Formula  Case  Functional  Remark  Formation energy E_f of the defect with charge 0 for a Fermi level at the top of the valence band [eV]  Formation energy E_f of the defect with charge -1 for a Fermi level at the top of the valence band [eV]  Formation energy E_f of the defect with charge -2 for a Fermi level at the top of the valence band [eV]  Formation energy E_f of the defect with charge -3 for a Fermi level at the top of the valence band [eV]
α-GaGeTe  Ga vacancy (V_Ga), in the growth that favours it most  r2SCAN+rVV10 with HSE06 band edges  further charges may be stable  1.42  1.44  2.08  2.75